With r2SCAN, we obtain for Al2ZrGe (I4/mmm) a bulk modulus of 114 GPa. With r2SCAN, we obtain for Al4Mg2B2O11 (C2/c) a bulk modulus of 138 GPa. Calculations on Cu3(BO3)2 (I-4) with r2SCAN+U+rVV10 yield a bulk modulus of 59 GPa. With r2SCAN+rVV10, we obtain for BaGaThN3 (C2/c) a bulk modulus of 116 GPa. Calculations on Sc4RbAs3Te2 (R-3m) with r2SCAN yield a bulk modulus of 59 GPa. Calculations on Zn5Ag2Ni (Amm2) with LDA yield a bulk modulus of 138 GPa. Calculations on BaSr2Nb6F20 (C2/c) with r2SCAN yield a bulk modulus of 36 GPa. Calculations on ThCr2Si2-type Ni2BaAs2 with r2SCAN yield a bulk modulus of 70 GPa. With r2SCAN, we obtain for Pt3Ni (P-3m1) a bulk modulus of 244 GPa. With r2SCAN, we obtain for B2O3 (Pc) a bulk modulus of 22 GPa. In the lab, B2O3 (amorphous) shows a bulk modulus of 13 GPa (adiabatic). With r2SCAN, we obtain for Pb2Ga14La3 (I4/mmm) a bulk modulus of 45 GPa. With r2SCAN+U, we obtain for delafossite AgCoO2 (R-3m) a bulk modulus of 188 GPa. With r2SCAN+rVV10, we obtain for Ir9La4Si2 (P-3m1) a bulk modulus of 195 GPa. With r2SCAN+rVV10, we obtain for Ca4NaB3N6 (Im-3m) a bulk modulus of 93 GPa. With r2SCAN, we obtain for IrY14Li2O14I7Br12 (P-1) a bulk modulus of 30 GPa. Calculations on Cs4CaH4S (I4/m) with r2SCAN+rVV10 yield a bulk modulus of 14 GPa. Calculations on CuGeAsTe (R3m) with r2SCAN+rVV10 yield a bulk modulus of 66 GPa. Calculations on Th2LaC6 (C2/c) with r2SCAN yield a bulk modulus of 108 GPa. With r2SCAN, we obtain for PtPd2Rh4 (R-3m) a bulk modulus of 247 GPa. With r2SCAN, we obtain for Zr2Se3S3 (P21/m) a bulk modulus of 29 GPa. Calculations on CuSi2N3 (Cc) with r2SCAN yield a bulk modulus of 227 GPa. Calculations on nickel pyrovanadate (P21/c) with r2SCAN+rVV10 yield a bulk modulus of 122 GPa. Calculations on SnNaP (P63mc) with r2SCAN+rVV10 yield a bulk modulus of 36 GPa. With r2SCAN, we obtain for Nb4MoGe5Sb5 (P4/nmm) a bulk modulus of 131 GPa. With r2SCAN, we obtain for Hf3PbO8 (P2) a bulk modulus of 169 GPa. Calculations on TiSbTe (Immm) with r2SCAN yield a bulk modulus of 78 GPa. With r2SCAN, we obtain for Cu2NiLa2 (Cmcm) a bulk modulus of 58 GPa. Calculations on Zn16Mg2P6Se9 (C222) with r2SCAN+rVV10 yield a bulk modulus of 69 GPa. With r2SCAN+U+rVV10, we obtain for alpha-nickel molybdate a bulk modulus of 144 GPa. Calculations on Sn11Mg4Te16 (P4/mmm) with r2SCAN+rVV10 yield a bulk modulus of 46 GPa. Calculations on HfAg2I2Cl4 (P2/c) with r2SCAN+rVV10 yield a bulk modulus of 12 GPa. With r2SCAN, we obtain for MoZrN2 (Pnma) a bulk modulus of 292 GPa.